Calculated properties

Zr6MnTe2 (P-62m), +3% biaxial strain in the (10-10) plane; HSE06; calculated band gap: 0.00 eV
trigonal GaSc₂N₃ (P3̄m1, no. 164); PBEsol0; calculated band gap: 2.53 eV
Sn2SSe3 (Pm); SCAN; calculated band gap: 0.78 eV
hexagonal NaK₂As (P6₃/mmc, no. 194); HSE06@PBE; calculated band gap: 0.82 eV
trigonal Se (P3₂21, no. 154), (0001) in-plane biaxial strain of -1.2%; PBE+D3(BJ); calculated band gap: 0.34 eV; vs experiment: unstrained Se (gray, helical chains, P3121): band gap = 1.84 eV
rhombohedral TiBaO₃, -1.5% axial strain in the [0001] direction; GW (G0W0@PBE); calculated band gap: 4.13 eV; vs experiment: unstrained TiBaO3 (tetragonal, P4mm): band gap = 3.3 eV
PtSSe, sheet; LDA; calculated band gap: 1.41 eV
orthorhombic Au₂S₃ (Fdd2, no. 43); HSE06@PBE (remark: doubtful: the step to a band edge, which was taken from another method's bands, may not hold here); calculated band gap: 0.82 eV